DFT results

Within RPBE ΔSCF on r2SCAN+rVV10 geometries, an In atom (in C2H6In; bonded to 2 C, and to 3 Cu of the surface) of the adsorbed product of the step InMe3 → InMe2* + Me* on pristine copper (111) substrate (adsorption density 1.14 nm⁻²) (remark: not checked against measurements; the product may have lower forms) is found to have a work-function-corrected In 3d5/2 core-level shift relative to In bonded to 3 C in gaseous InMe3 (adsorbate-free surface Φ added) of -2.07 eV.